MoOs in contact with a-HfO2 | DFT-r2SCAN (remark: a learned potential made the glass) | electrode work function (WF) after interface cleavage: 4.13 eV | work of separation with slabs frozen at the interface geometry: 2.70 J/m²
cubic BP(110)/tetragonal PtS(101) stack | r2SCAN+rVV10 | ideal work of separation (W_sep): 1.35 J/m² | d_min (film–substrate): 1.93 Å | interface dipole barrier: -0.0937 eV